At the r2SCAN level, LuScAu$_2$O$_6$ (P2/m, #10) (biaxially strained by +1.5% in the (100) plane) shows a lattice constant a of 6.409 Å, a lattice constant b of 3.276 Å, a lattice constant c of 6.701 Å, a density of 8.584 g/cm³, a mean distance to the nearest neighbour of 2.036 Å and a shortest distance from O to its first shell of neighbours of 1.969 Å.